TiAl3 in I4/mmm, Rh migration by the vacancy mechanism, starting from Rh on Al's site and a vacancy of Al, whose lowest pair has Rh moved to Ti's site, rich limits set by the pure elements or spontaneous vacancies, ignoring other compounds by RPBE on r2SCAN geometries (remark: the same calculation in r2SCAN missed its lab check; diffusion in real samples may be far faster) -> activation energy of diffusion with equilibrium vacancies, Ti-rich 2.61 eV, activation energy of diffusion with equilibrium vacancies, Al-rich 3.13 eV
NbN in P-6m2, Ir migration by the vacancy mechanism, on Nb's site, paired with a vacancy of Nb, rich limits set by the pure elements or spontaneous vacancies, ignoring other compounds by r²SCAN (remark: this method missed its lab check; diffusion in real samples may be far faster) -> activation energy of diffusion with equilibrium vacancies, Nb-rich 5.55 eV, activation energy of diffusion with equilibrium vacancies, N-rich 2.89 eV
AlSc in Pm-3m, Ca diffusion by exchange with a vacancy, on Sc's site, paired with a vacancy of Sc, rich limits set by the pure elements or spontaneous vacancies, ignoring other compounds by PBEsol on r2SCAN geometries (remark: the same calculation in r2SCAN missed its lab check; the whole cell distorts, so it may depend on the cell's size; an upper bound; diffusion in real samples may be far faster) -> activation energy of diffusion with equilibrium vacancies, Sc-rich 2.97 eV, activation energy of diffusion with equilibrium vacancies, Al-rich 2.03 eV
AlTi2C in P6_3/mmc, Pt diffusion by exchange with a vacancy, on Al's site, paired with a vacancy of Al by PBEsol on r2SCAN geometries (remark: the same calculation in r2SCAN missed its lab check; diffusion in real samples may be far faster) -> equilibrium-vacancy diffusion activation energy with μ_Al set to bulk Al 3.71 eV
Zr (zirconium) in P6_3/mmc, Zn diffusion by exchange with a vacancy, on Zr's site, paired with a vacancy of Zr by r²SCAN (remark: this method missed its lab check on differences between solutes) -> Ea for diffusion, equilibrium cv 3.15 eV, activation energy of diffusion at a fixed vacancy concentration 0.85 eV
Al3Ni2 in P-3m1, Pd diffusion by exchange with a vacancy, on Al's site, paired with a vacancy of Al, rich limits set by the pure elements or spontaneous vacancies, ignoring other compounds by r²SCAN (remark: this method missed its lab check; diffusion in real samples may be far faster) -> activation energy of diffusion with equilibrium vacancies, Ni-rich 3.02 eV, activation energy of diffusion with equilibrium vacancies, Al-rich 4.09 eV
NbC in Fm-3m, Ge migration by the vacancy mechanism, on Nb's site, paired with a vacancy of Nb, rich limits set by the pure elements or spontaneous vacancies, ignoring other compounds by r²SCAN (remark: this method missed its lab check; diffusion in real samples may be far faster) -> activation energy of diffusion with equilibrium vacancies, Nb-rich 7.10 eV, activation energy of diffusion with equilibrium vacancies, C-rich 7.03 eV
Ta2N (tantalum heminitride) in P-31m, Y diffusion by exchange with a vacancy, on Ta's site, paired with a vacancy of Ta, rich limits set by the pure elements or spontaneous vacancies, ignoring other compounds by PBEsol on r2SCAN geometries (remark: the same calculation in r2SCAN missed its lab check; diffusion in real samples may be far faster) -> activation energy of diffusion with equilibrium vacancies, Ta-rich 6.36 eV, activation energy of diffusion with equilibrium vacancies, N-rich 4.78 eV